Computed values

* ZrCo3Ge2Si2 (Pm): mBEEF DOS within ~0.2 eV of E$_{F}$ 0.595 states/eV per atom
* Ti$_{4}$InCN$_{2}$ (P$\bar{6}$m2), on the lattice of Ti4AlCN2: AM05 DOS within ~0.2 eV of E$_{F}$ 0.449 states/eV per atom
* intermetallic Ag$_{7}$Zn$_{3}$ (C2/m), -1% biaxial strain in the (001) plane: r²SCAN DOS within ~0.2 eV of E$_{F}$ 0.234 states/eV per atom, ΔE vs. the undeformed cell 0.811 meV atom⁻¹, mean in-plane normal stress in the tension-positive convention -1.070 GPa
* SrPdCuAsSb (P4/nmm): PBEsol (remark: doubtful) DOS within ~0.2 eV of E$_{F}$ 0.381 states/eV per atom
* titanium nitride (Ti$_{4}$N$_{5}$) (I4/m), +3.6% shear strain between [110] and [001]: LDA DOS within ~0.2 eV of E$_{F}$ 0.237 states/eV per atom
* intermetallic Cu$_{5}$Zn$_{4}$In (P4/mmm), +0.8% uniaxial strain along [110]: HSE06 DOS within ~0.2 eV of E$_{F}$ 0.196 states/eV per atom, ΔE vs. the undeformed cell 0.281 meV atom⁻¹, uniaxial stress (+ tensile, − compressive) 0.855 GPa
* zirconium chromium antimonide (Zr$_{6}$CrSb$_{2}$) (P$\bar{6}$2m), -0.5% uniaxial strain along [1-100]: HSE06 DOS within ~0.2 eV of E$_{F}$ 0.465 states/eV per atom, ΔE vs. the undeformed cell 0.175 meV atom⁻¹, uniaxial stress (+ tensile, − compressive) -0.540 GPa
* NbAlMo6 (P4/mmm), +3% biaxial strain in the (001) plane: SCAN DOS within ~0.2 eV of E$_{F}$ 0.964 states/eV per atom
* titanium carbide (Ti$_{4}$C$_{3}$) (R$\bar{3}$m): r²SCAN DOS within ~0.2 eV of E$_{F}$ 0.427 states/eV per atom, G$_{Hill}$ 85.92 GPa, Hill Young's modulus E$_{H}$ 223.0 GPa, C$_{11}$ 432.5 GPa, C$_{12}$ 93.04 GPa, C$_{13}$ 66.09 GPa
* germanium(II) selenide (P6$_{3}$/mmc), at 2 GPa: rMS-RPBEl DOS within ~0.2 eV of E$_{F}$ 0.154 states/eV per atom, Fermi velocity averaged over the Fermi surface 6.790 10⁵ m/s
* intermetallic V$_{7}$Li (I4/mmm): r²SCAN DOS within ~0.2 eV of E$_{F}$ 1.344 states/eV per atom
* intermetallic TiNi$_{5}$ (Cmmm), -1.5% biaxial strain in the (001) plane: r2SCAN+rVV10 DOS within ~0.2 eV of E$_{F}$ 0.966 states/eV per atom, ΔE vs. the undeformed cell 4.146 meV atom⁻¹, mean in-plane normal stress in the tension-positive convention -4.246 GPa
* BaPd$_{2}$AsSb (I4/mmm), +6.75% shear strain between [001] and [110]: PBEsol DOS within ~0.2 eV of E$_{F}$ 0.464 states/eV per atom, ΔE vs. the undeformed cell 14.12 meV atom⁻¹, shear stress component 2.991 GPa
* tantalum platinum antimonide (TaPt$_{6}$Sb) (P4/mmm): optB86b-vdW DOS within ~0.2 eV of E$_{F}$ 0.749 states/eV per atom
* C2CuN2Se2 (C2/m), at 2 GPa: SOGGA11 (remark: doubtful) DOS within ~0.2 eV of E$_{F}$ 0.365 states/eV per atom, largest atomic spin magnetic moment 0.000 μ_B
* intermetallic Ti$_{3}$Nb$_{3}$Pb$_{2}$ (R32), on the lattice of Ti3Nb3Pt2: r²SCAN DOS within ~0.2 eV of E$_{F}$ 1.295 states/eV per atom
* TaRhCoPt (Pmmm), -0.5% uniaxial strain along [001]: r2SCAN-L DOS within ~0.2 eV of E$_{F}$ 0.330 states/eV per atom, Fermi velocity averaged over the Fermi surface 3.968 10⁵ m/s, spin polarization near E$_{F}$ -64.45 %, largest atomic spin magnetic moment 0.901 μ_B
* Ti$_{2}$GaN MAX phase, +1.5% uniaxial strain along [0001]: r²SCAN DOS within ~0.2 eV of E$_{F}$ 0.401 states/eV per atom, ΔE vs. the undeformed cell 2.256 meV atom⁻¹, uniaxial stress (+ tensile, − compressive) 3.752 GPa
* intermetallic MoIr$_{2}$Co (Ama2), +1% uniaxial strain along [100]: PBEsol DOS within ~0.2 eV of E$_{F}$ 0.781 states/eV per atom, spin polarization near E$_{F}$ 1.09 %, largest atomic spin magnetic moment 0.138 μ_B, ΔE vs. the undeformed cell 2.167 meV atom⁻¹, uniaxial stress (+ tensile, − compressive) 5.110 GPa
* intermetallic CoPt$_{2}$Cu$_{3}$ (Pmmm), +1.5% biaxial strain in the (001) plane: r²SCAN DOS within ~0.2 eV of E$_{F}$ 0.491 states/eV per atom, spin polarization near E$_{F}$ -34.07 %, largest atomic spin magnetic moment 2.207 μ_B, M$_{orb}$ for the most magnetic atomic species 0.056 μ_B, ΔE vs. the undeformed cell 5.534 meV atom⁻¹, mean in-plane normal stress in the tension-positive convention 4.564 GPa
* Pt$_{4}$Zr$_{4}$CN (C2/m): WC DOS within ~0.2 eV of E$_{F}$ 0.911 states/eV per atom
* Nb3Ta5 (P4/mmm), on the lattice of V3Ta5: BLYP DOS within ~0.2 eV of E$_{F}$ 1.328 states/eV per atom
* γ-Nb4N3 (I4/mmm): MS2 DOS within ~0.2 eV of E$_{F}$ 0.385 states/eV per atom
* intermetallic Ag$_{3}$CuRu$_{2}$ (Amm2): OFR2 DOS within ~0.2 eV of E$_{F}$ 1.137 states/eV per atom, spin polarization near E$_{F}$ -20.78 %, largest atomic spin magnetic moment 0.361 μ_B
* Rh2Pd (P-3m1): PBEsol DOS within ~0.2 eV of E$_{F}$ 1.635 states/eV per atom, Fermi velocity averaged over the Fermi surface 3.576 10⁵ m/s
* intermetallic W$_{4}$Ni (I4/m), -3% biaxial strain in the (001) plane: optB88-vdW DOS within ~0.2 eV of E$_{F}$ 0.818 states/eV per atom
* titanium niobium nitride (TiNbN$_{2}$) (P4/mmm), -0.8% biaxial strain in the (001) plane: PBEsol DOS within ~0.2 eV of E$_{F}$ 0.451 states/eV per atom, Fermi velocity averaged over the Fermi surface 8.003 10⁵ m/s, mean in-plane normal stress in the tension-positive convention -6.016 GPa
* intermetallic MnCo$_{7}$ (Fm$\bar{3}$m): LDA DOS within ~0.2 eV of E$_{F}$ 1.671 states/eV per atom, spin polarization near E$_{F}$ -5.19 %, largest atomic spin magnetic moment 1.565 μ_B
* intermetallic WCo$_{5}$ (Cmmm): PBEsol DOS within ~0.2 eV of E$_{F}$ 1.277 states/eV per atom, spin polarization near E$_{F}$ -25.92 %
* HfNbS$_{3}$Te (P3m1), -0.75% uniaxial strain along [1-100]: rev-vdW-DF2 (remark: doubtful) DOS within ~0.2 eV of E$_{F}$ 0.590 states/eV per atom
* tungsten cobalt platinum silicide (W$_{2}$CoPt$_{2}$Si$_{4}$) (P3m1): LDA DOS within ~0.2 eV of E$_{F}$ 0.494 states/eV per atom
* UReB3 (P63/mmc), +1.2% biaxial strain in the (0001) plane: PBEsol DOS within ~0.2 eV of E$_{F}$ 0.742 states/eV per atom, ΔE vs. the undeformed cell 6.659 meV atom⁻¹, mean in-plane normal stress in the tension-positive convention 7.595 GPa